First-principles data

unsupported (110) nanosheet comprising 6 cationic layers of t-Hf₀.₅Zr₀.₅O₂ (P42/nmc), indexed on a 3.6 × 3.6 × 5.2 Å cell, Hf and Zr in alternate planes, 2×1 cell, bare, held to its symmetry / r²SCAN+rVV10 (remark: not checked against measurements; keeps its phase only while its symmetry is held; the k-mesh can miss a band edge) / ionisation potential averaged over the two faces 7.44 eV / electron affinity averaged over both surfaces 3.65 eV / calculated bandgap (counting any surface states) 3.78 eV
a free-standing (110) film of 7 cation layers cut from zinc blende (F-43m) AlN, indexed on a 4.4 × 4.4 × 4.4 Å cell, bare / HSE06 on r²SCAN+rVV10 geometries (remark: this method missed its lab check; the k-mesh can miss a band edge) / ionization energy from the bulk VBM averaged over both surfaces 6.93 eV
a free-standing (110) film of 8 cation layers cut from cubic (Fm-3m) ZrO2, with 2 H2O taken up on each face per 36 Å² cell / one-shot HSE06 on r²SCAN+rVV10 orbitals and geometries (remark: not checked against measurements; the film left that phase as it relaxed, and what it became depends on the search; sensitive to the arrangement of H; the k-mesh can miss a band edge) / ionisation potential averaged over the two faces 6.95 eV / electron affinity averaged over both surfaces 1.23 eV / calculated bandgap (counting any surface states) 5.72 eV
isolated slab with 6 metal-atom layers built from bulk ferroelectric Pca21 HfO₂ in the (001) orientation, polar c axis, 26 Å² surface cell with 1 H₂O adsorbed per face and 1 H⁺ moved from the P+ face to the P− face / HSE06 on r²SCAN+rVV10 geometries (remark: not checked against measurements; sensitive to the arrangement of H; the k-mesh can miss a band edge) / ionization energy at the positive polar face 7.77 eV / E_vac − E_VBM at the negative polar surface 6.48 eV / E_vac − E_CBM at the positive polar face 2.15 eV / χ (P⁻ surface) 0.86 eV / calculated bandgap (counting any surface states) 5.62 eV
a free-standing (10-10) film of 6 cation layers cut from wurtzite (P63mc) GaN, 2×1 cell, with 2 HF taken up on each face per 33 Å² cell / r²SCAN+rVV10 (remark: the same calculation in HSE06 missed its lab check; sensitive to the arrangement of H; the k-mesh can miss a band edge) / ionization energy from the bulk VBM averaged over both surfaces 7.97 eV
unsupported (101) nanosheet comprising 6 cationic layers of t-HfO₂ (P42/nmc), indexed on a 3.6 × 3.6 × 5.2 Å cell, bare, doped with 1 Ta for Hf and 1 N for O per 45 Å² cell, dopants in the second cation layer / one-shot HSE06 on r²SCAN+rVV10 orbitals and geometries (remark: not checked against measurements; includes the doped film's leaving its phase; the k-mesh can miss a band edge) / ionization energy (IE) on the side nearer the dopant atoms 5.39 eV / far-side ionization potential (IP) 7.99 eV / depth of the conduction band minimum below the vacuum level of the face near the dopants 1.95 eV / electron affinity (EA) at the face farther from the dopants 4.55 eV / calculated bandgap (counting any surface states) 3.44 eV
isolated slab of 6 cation layers cleaved from bulk brookite TiO₂ parallel to (100), H₂O adsorbed on both surfaces at 4 per 28 Å² each, indexed to lattice parameters 9.2, 5.4 and 5.1 Å / one-shot HSE06 on r²SCAN+rVV10 orbitals and geometries (remark: this method missed its lab check; some molecules are loosely bound and turn easily; sensitive to the arrangement of H; the k-mesh can miss a band edge) / ionization energy from the bulk VBM averaged over both surfaces 7.33 eV
freestanding (111)-oriented cubic fluorite CeO₂ (Fm-3m) film 5 cation layers thick, double-sided H₂O adsorption, 7 per side per 51 Å² cell / one-shot HSE06 on r²SCAN+rVV10 orbitals and geometries (remark: this method missed its lab check; some molecules are loosely bound and turn easily; sensitive to the arrangement of H; the k-mesh can miss a band edge) / ionization energy from the bulk VBM averaged over both surfaces 6.54 eV